With rev-vdW-DF2, we obtain for the band of the antisymmetric deformation of CH3 bonded to C (mixed with the scissor of CH2 bonded to C and N; 4 modes per cell) at the reacting site after the step O-H* + SiMe3(NEt2) → O-SiMe2(NEt2)* + CH4 on α-cristobalite SiO2(101) with 4.9 single silanols per nm² (1.6 nm² cell) (remark: such values missed their lab check in r2SCAN+rVV10; the product may have lower forms) an intensity-weighted mean harmonic frequency of 1437 cm⁻¹.